Simulation summary

## short-circuited NiAl(110)/wurtzite GaN(0001)/NiAl(110) capacitor, 8 cation planes thick, CsCl-type NiAl strained to fit the film, abrupt single-domain model, at the interface that the polarization points toward
r2SCAN+rVV10 results
remark: not checked against measurements
areal density of Ga(film)–Ni(electrode) contacts: 11.4 per nm²
smallest interatomic separation between film-side Ga and electrode-side Ni: 2.42 Å
interatomic distance averaged over Ga(film)···Ni(electrode) contacts: 2.57 Å
areal density of Ga(film)–Al(electrode) contacts: 9.1 per nm²
smallest interatomic separation between film-side Ga and electrode-side Al: 2.81 Å
interatomic distance averaged over Ga(film)···Al(electrode) contacts: 2.83 Å

## short-circuited Ni(111)/wurtzite GaN(0001)/Ni(111) capacitor, 8 cation planes thick, fcc Ni strained to fit the film, abrupt single-domain model, at the interface that the polarization points toward
r2SCAN+rVV10 results
remark: not checked against measurements; the film reconstructed here
areal density of Ga(film)–Ni(electrode) contacts: 31.4 per nm²
smallest interatomic separation between film-side Ga and electrode-side Ni: 2.37 Å
interatomic distance averaged over Ga(film)···Ni(electrode) contacts: 2.66 Å